Computed values

| formula | case | method | remark | ¹⁷O quadrupole coupling constant [MHz] |
|---|---|---|---|---|
| hafnon (hafnium silicate) | Ti–H defect pair (Ti_Hf–H_i), charge 0, spin 1/2, about C1 symmetry, nucleus: O with 1 Si at 1.62 Å, 1 Ti at 2.14 Å and 1 Hf at 2.23 Å, 2.14 Å from the atom with the most spin | DD-PBE0 on HSE06 geometries | the sign means little, as η is near 1 | 2.86 |